Calculations on In3Ni2 (P-3m1, trigonal) (+1.5% uniaxial strain along [11-20], other dimensions held) with SevenNet-0 (machine-learned potential) yield an energy difference ΔE with respect to the unstrained lattice of 1.474 meV atom⁻¹ and a uniaxial stress (+ tensile, − compressive) of 1.728 GPa.

With PET-OMAD-S+D3(BJ) (machine-learned potential), we obtain for In3PAs2 (Imm2, orthorhombic) (+0.8% biaxial strain in the (001) plane) an energy difference ΔE with respect to the unstrained lattice of 0.780 meV atom⁻¹ and an average in-plane stress (σ_xx + σ_yy)/2 (tensile > 0) of 0.585 GPa.

Calculations on ordered In0.6Ga0.4As (C2, monoclinic) (-1.2% biaxial strain in the (100) plane) with PET-OMat-S (machine-learned potential) yield an energy difference ΔE with respect to the unstrained lattice of 2.043 meV atom⁻¹ and an average in-plane stress (σ_xx + σ_yy)/2 (tensile > 0) of -1.037 GPa.

With DFT (PBEsol), we obtain for Pb4CdS3Se2 (I4/mmm) (+1.2% uniaxial strain along [001]) an energy difference ΔE with respect to the unstrained lattice of 1.271 meV atom⁻¹ and a uniaxial stress (+ tensile, − compressive) of 1.340 GPa.

With PET-OMAD-S (machine-learned potential), we obtain for AgPd4Mo (Pmmm, orthorhombic) (+1.2% biaxial strain in the (010) plane) an energy difference ΔE with respect to the unstrained lattice of 2.977 meV atom⁻¹ and an average in-plane stress (σ_xx + σ_yy)/2 (tensile > 0) of 2.609 GPa.

With r2SCAN meta-GGA, we obtain for Sn2Pb3MgSe6 (P3m1, trigonal) (-1% uniaxial strain along [11-20]) an energy difference ΔE with respect to the unstrained lattice of 0.491 meV atom⁻¹ and a uniaxial stress (+ tensile, − compressive) of -0.591 GPa.

Calculations on stannite Cu2ZnGeSe4 (I-42m) (+2% biaxial strain in the (100) plane) with DFT (PBEsol) yield an energy difference ΔE with respect to the unstrained lattice of 4.126 meV atom⁻¹ and an average in-plane stress (σ_xx + σ_yy)/2 (tensile > 0) of 1.528 GPa.

With PET-MAD-S 1.6+D3(BJ) (machine-learned potential), we obtain for W2S3Se (R3m) (-1.2% biaxial strain in the (0001) plane) an energy difference ΔE with respect to the unstrained lattice of 5.058 meV atom⁻¹ and an average in-plane stress (σ_xx + σ_yy)/2 (tensile > 0) of -3.679 GPa.

With SCAN+rVV10, we obtain for Na2AgTl3S6 (C2/m) (+2.25% biaxial strain in the (001) plane, other dimensions held) an energy difference ΔE with respect to the unstrained lattice of 8.289 meV atom⁻¹ and an average in-plane stress (σ_xx + σ_yy)/2 (tensile > 0) of 2.660 GPa.

Calculations on γ-tellurium dioxide (P2_12_12_1, orthorhombic) (+2% uniaxial strain along [001], other dimensions held) with PET-MAD-S 1.6 (machine-learned potential) yield an energy difference ΔE with respect to the unstrained lattice of 1.035 meV atom⁻¹ and a uniaxial stress (+ tensile, − compressive) of 0.992 GPa.

Calculations on SnU (R-3m, rhombohedral) (+0.8% uniaxial strain along [0001]) with MACE-MPA-0 (machine-learned potential) yield an energy difference ΔE with respect to the unstrained lattice of 1.039 meV atom⁻¹ and a uniaxial stress (+ tensile, − compressive) of 1.738 GPa.

Calculations on HfZrSe2Te2 (P2/m, monoclinic) (+3% uniaxial strain along [100], other dimensions held) with r2SCAN+rVV10 yield an energy difference ΔE with respect to the unstrained lattice of 2.336 meV atom⁻¹ and a uniaxial stress (+ tensile, − compressive) of 0.811 GPa.